## ZrGeO4 (I41/a), +0.75% uniaxial strain along [001]
PBEsol results
mean electron mass: 0.86 m_e

## InGaPAs (P-4m2)
PBEsol results
mean electron mass: 0.03 m_e

## scheelite strontium tungsten oxide, +1.2% uniaxial strain along [001]
PBEsol results
mean electron mass: 2.90 m_e

## InGa3Se2S2 (P3m1), +2% biaxial strain in the (0001) plane
PBE+D3(BJ) results
mean electron mass: 0.11 m_e

## CsH2PO4 (P21/m), +3.38% shear strain between [001] and [010]
PBEsol results
mean electron mass: 0.47 m_e

## sodium silver bismuth sulfide (Na<sub>2</sub>AgBi<sub>3</sub>S<sub>6</sub>) (C2/m, monoclinic), +0.5% biaxial strain in the (001) plane
PBE results
mean electron mass: 0.24 m_e

## tin hafnium fluoride (Sn<sub>3</sub>HfF<sub>10</sub>) (Pmmm, orthorhombic)
PBE results
mean electron mass: 0.43 m_e

## ilmenite-type zinc tin trioxide, +3% biaxial strain in the (0001) plane, other dimensions held
GLLB-SC results
mean electron mass: 0.23 m_e

## LuCuNBr (P3m1, trigonal)
PBEsol results
mean electron mass: 0.33 m_e

## scandium indium aluminum nitride (Sc<sub>3</sub>InAl<sub>2</sub>N<sub>6</sub>) (P3m1, trigonal)
PBEsol results
mean electron mass: 0.40 m_e

## Al2SeS (Cm)
PBE+D3(BJ) results
remark: doubtful
mean electron mass: 0.46 m_e

## rhombohedral cesium tribromogermanate (R3m, rhombohedral)
PBE results
mean electron mass: 0.25 m_e

## Cd<sub>2</sub>SnGeO<sub>6</sub> (R3, rhombohedral)
PBE+D3+SOC results
mean electron mass: 0.13 m_e

## BaZrO3 (I4/mcm), -1.5% uniaxial strain along [001]
r²SCAN results
mean electron mass: 0.51 m_e

## Mg<sub>2</sub>PCl (P-6m2, hexagonal)
LDA results
mean electron mass: 0.28 m_e

## Ge2Sc2S2Te3 (Cm), at 3 GPa
WC results
mean electron mass: 0.47 m_e

## ordered In<sub>0.5</sub>Ga<sub>0.5</sub>S, 2D sheet
PBEsol+D3 results
mean electron mass: 0.21 m_e

## ordered W<sub>0.75</sub>Mo<sub>0.25</sub>O<sub>2</sub> (P-6m2, hexagonal)
rVV10 results
remark: doubtful: the gap is so narrow that the bands may be inverted
mean electron mass: 0.68 m_e

## SrSnS2 (P21/c), on the lattice of BaSnS2
PBE results
mean electron mass: 0.29 m_e

## ordered Ge<sub>0.5</sub>Si<sub>0.5</sub>O<sub>2</sub> (P2<sub>1</sub>/c, monoclinic)
PW91 results
remark: doubtful: the differences between the cells may be largely numerical noise or rounding
mean electron mass: 0.36 m_e

## barium lanthanum iron oxide (Ba<sub>2</sub>LaFeO<sub>6</sub>) (Fm-3m, cubic)
PBE results
mean electron mass: 1.05 m_e

## strontium calcium titanium oxide (SrCaTi<sub>2</sub>O<sub>6</sub>) (I-42m, tetragonal), -3% biaxial strain in the (001) plane
PBE results
remark: doubtful
mean electron mass: 0.94 m_e

## Ga3AlO6 (Cm), -1.5% biaxial strain in the (001) plane
PBEsol results
mean electron mass: 0.28 m_e

## Zn<sub>2</sub>GeSiN<sub>4</sub> (P2<sub>1</sub>, monoclinic), +4.5% shear strain between [001] and [010]
PBE results
mean electron mass: 0.27 m_e

## CdMg3O4 (P3m1), +1.8% shear strain between [0001] and [11-20]
PBE results
mean electron mass: 0.33 m_e

## potassium copper antimonide (K<sub>5</sub>CuSb<sub>2</sub>) (R-3m, rhombohedral), +2.4% biaxial strain in the (0001) plane
LDA results
mean electron mass: 0.18 m_e

## ordered Sn<sub>0.5</sub>Ge<sub>0.5</sub>Te, 2D sheet, +1% biaxial strain in its plane
GLLB-SC results
remark: doubtful
mean electron mass: 0.14 m_e

## Hf<sub>2</sub>Zr<sub>2</sub>S<sub>3</sub>Se<sub>5</sub> (P3m1, trigonal), +3% biaxial strain in the (0001) plane, other dimensions held
r²SCAN results
mean electron mass: 0.59 m_e

## ordered WS<sub>1.75</sub>Se<sub>0.25</sub> (P3m1, trigonal), at 0.5 GPa
PBE results
mean electron mass: 0.53 m_e

## GeBi<sub>2</sub>SeTe<sub>3</sub>, 2D sheet
PBE results
mean electron mass: 0.10 m_e

## copper indium tungsten oxide (CuInW<sub>2</sub>O<sub>8</sub>) (P2, monoclinic)
PBE results
remark: doubtful
mean electron mass: 2.03 m_e

## barium gallium hafnium oxide (BaGa<sub>2</sub>HfO<sub>6</sub>) (I-42m, tetragonal)
optB86b-vdW results
mean electron mass: 0.41 m_e